{"formula": "HgZn3Se4", "sg": "P3m1", "xc": "HSE", "calculated electronic band gap [eV]": 1.18}
{"formula": "triclinic Ba7LaBi2Se4", "sg": "P1", "case": "far pair", "xc": "HSE", "remark": "doubtful: it includes the strain energy of another functional's geometry", "E_int of the pair (< 0 for attraction) [eV]": -0.110}
{"formula": "cubic CsRb2ScF6", "sg": "Fm-3m", "xc": "GGA-PBEsol", "calculated electronic band gap [eV]": 5.77}
{"formula": "tetragonal TaAs (tantalum arsenide)", "sg": "I41md", "case": "substitutional cadmium impurity at the tantalum site, 25% Cd", "xc": "r²SCAN", "calculated ε(lowest unoccupied) − ε(highest occupied) [eV]": 0.000}
{"formula": "tetragonal MoRu3Si2", "sg": "P4/mmm", "xc": "MS1", "electronic DOS in a window of about ±0.2 eV centered on the Fermi energy [states/eV per atom]": 0.363}
{"formula": "tetragonal Nb5Mo4Cu", "sg": "P4/mmm", "case": "(101) surface, 9.4 Å film", "xc": "HSE12s", "remark": "doubtful: it includes the strain energy of another functional's geometry", "specific surface energy [J m-2]": 3.06}
{"formula": "rhombohedral Ti2WMoC4", "sg": "R3m", "xc": "HSE", "electronic DOS in a window of about ±0.2 eV centered on the Fermi energy [states/eV per atom]": 0.283}
{"formula": "SrPdRuGe2", "sg": "I-4m2", "case": "(100) surface, 4.2 Å film", "xc": "GGA-PBEsol", "specific surface energy [J m-2]": 1.40}
{"formula": "stannite Cu2HgSnSe4", "case": "substitutional sulfur impurity at the selenium site, 1 in 16", "xc": "PBE0", "calculated largest energy gap near the Fermi level [eV]": 0.992, "calculated ε(lowest unoccupied) − ε(highest occupied) [eV]": 0.992, "expt.": "undoped Cu2HgSnSe4 (tetragonal, I-42m): band gap 0.17 eV"}
{"formula": "ZrPtSi", "sg": "P63mc", "case": "neutral Si vacancy, 36-atom cell", "xc": "r²SCAN", "average nearest-neighbor outward relaxation at the defect site [Å]": -0.025, "largest displacement of a host atom [Å]": 0.158}
{"formula": "cubic Mn4Co8Zn3In", "sg": "Pm-3m", "xc": "r²SCAN", "remark": "doubtful", "volume per atom [Å^3/atom]": 12.2}
{"formula": "trigonal Zn4SeTe3", "sg": "P3m1", "case": "substitutional aluminum impurity at the zinc site (site 2 of 4), 6.25% Al", "xc": "HSE", "calculated largest energy gap near the Fermi level [eV]": 1.150, "calculated ε(lowest unoccupied) − ε(highest occupied) [eV]": 0.000}
{"formula": "orthorhombic RhPt3In", "sg": "Cmcm", "case": "(001) surface, 7.9 Å film", "xc": "HSE12", "electronic DOS in a window of about ±0.2 eV centered on the Fermi energy [states/eV per atom]": 0.438}
{"formula": "trigonal K2NbCl6 (potassium hexachloroniobate(IV))", "sg": "P-3m1", "case": "neutral niobium interstitial, 27-atom cell", "xc": "r²SCAN", "electronic DOS in a window of about ±0.4 eV centered on the Fermi energy [states/eV per atom]": 0.562}
{"formula": "tetragonal SrCo2GeP", "sg": "I4mm", "case": "(100) surface, 7.5 Å film", "xc": "r²SCAN+rVV10", "electronic DOS in a window of about ±0.2 eV centered on the Fermi energy [states/eV per atom]": 0.644}
{"formula": "monoclinic W5Mo", "sg": "C2/m", "case": "(100) surface, 4.7 Å film", "xc": "r²SCAN", "specific surface energy [J m-2]": 4.52}